According to PBEsol (partly with r2SCAN force constants) + T-matrix and Boltzmann transport, K on Ga's site in beta-Ga2O3 (space group C2/m) (octahedral Ga site, charge -2, no free-carrier scattering, averaged over directions) (remark: the same calculation in r2SCAN missed its lab check on dopants that give free carriers; the defect's scattering is probably a little low) has a lattice contribution to the thermal conductivity at room temperature with 1 × 10¹⁷ defects per cm³ of 17.0 W/mK, a phonon heat conductivity for 1 × 10¹⁸ defects per cubic centimetre at room temperature of 16.9 W/mK, a 300 K lattice thermal conductivity at a defect density of 1E19 cm-3 of 16.4 W/mK, a lattice heat conductivity for 1 × 10²⁰ defects per cubic centimetre at room temperature of 13.1 W/mK and a k_L (300 K, defect conc. 1e21 cm⁻³) of 6.81 W/mK.
At the r2SCAN + T-matrix and Boltzmann transport level, manganese at the indium position (Mn_In) in rhombohedral ZnInGaO₄ (indium gallium zinc oxide) (space group R3m) (ordered model, charge +1, 3 unpaired electrons, no free-carrier scattering, averaged over directions) (remark: this method missed its lab check on dopants that give free carriers; the defect's scattering is probably a little low; leaves out scattering by the defect's spin or reorientation; the change in the bonds probably reaches beyond the atoms calculated; the real, disordered material conducts heat much less well) shows a lattice contribution to the thermal conductivity at room temperature with 1 × 10¹⁷ defects per cm³ of 24.0 W/mK, a phonon heat conductivity for 1 × 10¹⁸ defects per cubic centimetre at room temperature of 23.9 W/mK, a 300 K lattice thermal conductivity at a defect density of 1E19 cm-3 of 23.7 W/mK, a lattice heat conductivity for 1 × 10²⁰ defects per cubic centimetre at room temperature of 21.5 W/mK and a k_L (300 K, defect conc. 1e21 cm⁻³) of 14.6 W/mK.